| formula | case | functional | remark | Bader charge of Cu (ground state) [e] | Bader charge of Cu (with the core hole, counting its charge) [e] |
|---|---|---|---|---|---|
| bare (111)-oriented copper surface | surface Cu atom (bonded to 9 Cu, and to 2 C of the adsorbate; 0.1 Å above the adsorbate-free surface's top heavy atom) beside reacted MgCp2 (split into C5H5Mg (on Cu) and C5H5 (on Cu)), coverage 1.14 per nm² | r²SCAN on r²SCAN+rVV10 geometries | other products may be lower | 0.12 | 0.61 |